Simulation summary

We ran HSE06-D3(BJ)//r²SCAN+rVV10 with a ωB97M-V cluster correction on the reaction SiCl4(g) + H* → SiCl3* + HCl(g) (exchange with a surface group; the two bonds swap partners) at a surface Ge atom on (111) face of germanium capped with hydrogen atoms (A = 1.25 nm² per surface cell) (remark: not checked against measurements) and found that its activation energy with respect to the adsorbed reactant is 2.55 eV, its transition-state energy relative to the separated reactants is 2.20 eV, its ΔE‡_rev (adsorbed products) is 2.18 eV and its energetic span δE, max(Ej − Ei) with state j after state i, desorption included is 2.55 eV.
We ran HSE06-D3(BJ)//r²SCAN+rVV10 on the reaction SiH4(g) → SiH3* + H* (dissociative adsorption; SiH3 goes to the Ge atom and H to the Si atom) at neighbouring atoms of two dimers in one row (bare Si and bare Ge) on clean Si(001)-2×1 (2.36 nm² cell) (remark: r2SCAN+rVV10 missed its lab check on barriers; a state with two lone dangling bonds may have a lower, spin-polarized form) and found that its activation energy with respect to the adsorbed reactant is 0.63 eV, its transition-state energy relative to the separated reactants is 0.09 eV, its backward reaction barrier is 1.91 eV and its overall energy barrier (largest rise from any state to a later one) is 0.63 eV.
We ran HSE06-D3(BJ)//r²SCAN+rVV10 on the reaction O-H* + MoCl5 → O-MoCl4* + HCl at a full inhibitor layer of ethanol (bound by EtOH + OH* → C2H5O* + H2O; 5.9 per nm²) on amorphous HfO2 surface with an OH density of 6.7 nm⁻² (A = 1.19 nm² per cell) (remark: not checked against measurements; from a constrained structure, not a true saddle; its electronic state is in doubt; one patch of a glass that a learned potential made) and found that its energy barrier with respect to the adsorbed state is 0.87 eV.
We ran HSE06-D3(BJ)//r²SCAN+rVV10 on the reaction Mo(CO)6 → Mo(CO)5* + CO on H/4H-SiC(0001) (one H on every first-layer Si) (A = 0.98 nm² per cell) (remark: r2SCAN+rVV10 missed its lab check on barriers; on the hexagonally stacked one of this polytype's two terraces; the saddle may be that of another motion) and found that its energy barrier with respect to the adsorbed state is 1.47 eV and its transition-state energy relative to the separated reactants is 1.04 eV.
We ran HSE06-D3(BJ)//r²SCAN+rVV10 with a CCSD(T) cluster correction on the reaction PH3(g) → PH2* + H* (dissociative adsorption) at the two atoms of the upper terrace's last dimer (bare Si and bare Si) on Si(001)-(2×1) with SB steps having rebonded edges and H passivation away from the reaction site (A = 4.73 nm² per surface cell) (remark: r2SCAN+rVV10 missed its lab check on barriers) and found that its activation energy with respect to the adsorbed reactant is 0.71 eV, its transition-state energy relative to the separated reactants is -0.08 eV and its backward reaction barrier is 2.19 eV.
When the reaction O-H* + Ru(PhEt)(Et-chd) → O-Ru(PhEt)(Et-chd·H)* (Ru(PhEt)(Et-chd) = (1-ethyl-1,4-cyclohexadiene)(ethylbenzene)ruthenium) on SiOCH, modeled as methylated amorphous SiO2 with 2.8 Si-CH3 and 1.4 OH per nm² (A = 1.45 nm² per cell) is calculated with HSE06-D3(BJ)//r²SCAN+rVV10 (remark: r2SCAN+rVV10 missed its lab check on barriers; a lower path may exist; one patch of a glass that a learned potential made; the slab may have a lower form), the energy barrier with respect to the adsorbed state is 1.45 eV and the transition-state energy relative to the separated reactants is 0.44 eV.
We ran optB88-vdW//r²SCAN+rVV10 on the reaction RuCpEt(CO)2 → Ru(C5H5)Et(CO)* + CO* (RuCpEt(CO)2 = dicarbonyl(cyclopentadienyl)(ethyl)ruthenium) on bare C54-TiSi2(001) (1.57 nm² cell) (remark: r2SCAN+rVV10 missed its lab check on barriers; a higher saddle may lie on the way; includes a rearrangement of the surface; other bonds change too; the adsorbed molecule has a nearly broken bond; the slab has a lower form) and found that its energy barrier with respect to the adsorbed state is 0.12 eV.
When the reaction N-SiH2(NEt2)* + NH3 → N-SiH2(NH2)* + HNEt2 (co-reactant's ligand exchange; following N-H* + SiH2(NEt2)2 → N-SiH2(NEt2)* + HNEt2; the grafted Si is bonded to one NH of the surface) on β-Si3N4 (0001) surface with NH2 and NH densities of 6.0 and 6.0 nm⁻², respectively (A = 1.50 nm² per surface cell) is calculated with ωB97M-V//r²SCAN+rVV10 with a CCSD(T) cluster correction (remark: r2SCAN+rVV10 missed its lab check on barriers), the activation energy with respect to the adsorbed reactant is 1.63 eV, the transition-state energy relative to the separated reactants is 1.34 eV, the ΔE‡_rev (adsorbed products) is 1.50 eV and the energetic span δE, max(Ej − Ei) with state j after state i, desorption included is 1.63 eV.
When the reaction SiMe3Cl → SiMe3* + Cl* (SiMe3Cl = chlorotrimethylsilane) on clean copper (111) surface (A = 0.88 nm² per cell) is calculated with optB88-vdW//r²SCAN+rVV10 (remark: r2SCAN+rVV10 missed its lab check on barriers), the energy barrier with respect to the adsorbed state is 1.07 eV and the transition-state energy relative to the separated reactants is 0.53 eV.
We ran rev-vdW-DF2 on r²SCAN+rVV10 geometries on the reaction Si-C + NH3 → Si-NH2 + H-C of one molecule with one Si-C bond in H-free amorphous silicon oxycarbide with 9 at.% C (Si42C10O64 model) (reaction at the bond whose TS lies lowest of those examined) (remark: barely checked against measurements; the glass is a bond-switching model; probably about 0.2 eV too low, to judge by coupled cluster on molecules) and found that its transition-state energy above the molecule's lowest state beside the bond is 1.11 eV.
We ran rev-vdW-DF2//r²SCAN+rVV10 on the reaction Be (adatom) + Al (top layer) → Be (top layer) + Al (adatom) (an adatom's exchange into the top layer) on AlN(11-20) clean surface (A = 1.07 nm² per surface cell) (remark: not checked against measurements) and found that its activation energy is 1.10 eV and its backward reaction barrier is 1.76 eV.
When the reaction acetone → C3H5O* + H* (by C-H scission) on clean molybdenum (110) surface (A = 1.12 nm² per cell) is calculated with optB88-vdW//r²SCAN+rVV10 (remark: r2SCAN+rVV10 missed its lab check on barriers; the adsorbed molecule has a nearly broken bond), the energy barrier with respect to the adsorbed state is 0.52 eV.
We ran RPBE//r²SCAN+rVV10 on the reaction MoO2Cl* + H2 → MoHO2* + HCl on TiN(111), with a full layer of O in the places of the next N, and H on one O in three, carrying the product of O-H* + MoO2Cl2 → O-MoO2Cl* + HCl (A = 0.93 nm² per cell) (remark: not checked against measurements; a structure isn't fully relaxed; includes a surface proton's move) and found that its energy barrier with respect to the adsorbed state is 1.53 eV.
When the reaction CH3* + H* → CH4(g) (recombinative desorption) at two bonded surface atoms (Ga-CH3 and N-H) on otherwise adsorbate-free GaN(10-10) slab with an applied in-plane strain of −3.0% (A = 1.24 nm² per surface cell) is calculated with HSE06-D3(BJ)//r²SCAN+rVV10 (remark: r2SCAN+rVV10 missed its lab check on barriers), the activation energy is 2.52 eV and the ΔE‡_rev (adsorbed products) is 1.00 eV.
We ran RPBE//r²SCAN+rVV10 on the etch step (*NH)(*O)SiF2 + HF(g) → (*O)SiF3···*NH2 (HF adding across the Si-N back bond; once the site has reacted with 1 HF) on amorphous Si2N2O with 1.7 NH2, 3.4 OH and 3.4 NH per nm² (at the Si that starts bonded to F at 1.58, F at 1.60, O at 1.62 and N at 1.68 Å, 1.18 nm² cell) (remark: r2SCAN+rVV10 missed its lab check on barriers; a higher saddle may lie on the way; its edge-sharing tetrahedra may be unusually reactive; one patch of a glass that a learned potential made; one site of one small amorphous model; the surface is metastable, as it has a lower form) and found that its reaction barrier measured from the adsorbed initial state is 1.30 eV, its transition-state energy relative to the separated reactants is 0.85 eV and its ΔE‡_rev is 0.72 eV.
When the reaction C4H10O3P* + H2O → BuPO3H2 + OH* at a full inhibitor layer of butylphosphonic acid (bound by BuPO3H2 + OH* → PC4H10O3* + H2O; 5.6 per nm²) on Cu2O(100) slab with 5.6 bridge-bonded OH per nm² (native Cu oxide model) (A = 1.43 nm² per cell) is calculated with optB88-vdW//r²SCAN+rVV10 (remark: r2SCAN+rVV10 missed its lab check on layers' densities and losses; a higher saddle may lie on the way), the energy barrier with respect to the adsorbed state is 1.37 eV and the transition-state energy relative to the separated reactants is 1.21 eV.